SCAN run on Cd3Mg [P-6m2] (remark: doubtful) finished: ⟨vF⟩ = 10.46 10⁵ m/s
AM05 run on hcp La finished: ⟨vF⟩ = 3.493 10⁵ m/s
DFT (PBEsol) run on NiCu3 [Pm-3m] (remark: doubtful) finished: ⟨vF⟩ = 4.912 10⁵ m/s
TPSS run on hcp Zn [P63/mmc], +2% uniaxial strain along [0001], other dimensions held (remark: doubtful) finished: ⟨vF⟩ = 14.57 10⁵ m/s
SCAN run on InLi2Sb [P4/mmm], ε_biax = +1.6% in the (001) plane (remark: doubtful) finished: ⟨vF⟩ = 10.40 10⁵ m/s
r2SCAN meta-GGA run on NbMo2 [P-3m1] (remark: doubtful) finished: ⟨vF⟩ = 7.661 10⁵ m/s
r2SCAN meta-GGA run on B11 TiAg [P4/nmm] (remark: doubtful) finished: ⟨vF⟩ = 2.794 10⁵ m/s
DFT (PBE) run on cubic ReO3 [Pm-3m], uniaxially strained by -1% along [001] finished: ⟨vF⟩ = 8.618 10⁵ m/s, strain energy = 2.688 meV per atom, applied uniaxial stress (σ > 0 for tension) = -6.542 GPa
DFT (PBEsol) run on layered NiLiO2 [R-3m], ε_biax = -1.5% in the (0001) plane finished: ⟨vF⟩ = 1.665 10⁵ m/s, spin polarisation of the electronic states near the Fermi level = 99.93 %, highest spin moment of any atom = 0.746 μB
DFT (PBE) run on δ-WN [P-6m2], ε_biax = +1% in the (0001) plane finished: ⟨vF⟩ = 6.948 10⁵ m/s, strain energy = 3.323 meV per atom, half-trace of the in-plane stress tensor (compression negative) = 6.024 GPa
DFT-LDA run on ZrS2 [Fm-3m] finished: ⟨vF⟩ = 3.621 10⁵ m/s
DFT-LDA run on Ag3Au [Cmmm], uniaxially strained by +1.5% along [001] (remark: doubtful) finished: ⟨vF⟩ = 11.09 10⁵ m/s
r2SCAN meta-GGA run on TaScLi2 [Pmm2], uniaxially strained by +1.5% along [100] finished: ⟨vF⟩ = 3.592 10⁵ m/s
MS2 run on HfTiGe2 [Cmmm] (remark: doubtful) finished: ⟨vF⟩ = 4.379 10⁵ m/s
DFT (PBE) run on CdHgTe2 [P-6m2], at 2 GPa finished: ⟨vF⟩ = 3.529 10⁵ m/s
AM05 run on CaIn2Sn [P4/mmm], on the lattice of CaSnPb2 (remark: doubtful) finished: ⟨vF⟩ = 6.949 10⁵ m/s